orthorhombic La2Ag3Au (Pmm2) / r²SCAN / near-Fermi-level density of states (DOS, window half-width ≈ 0.2 eV): 0.783 states/eV per atom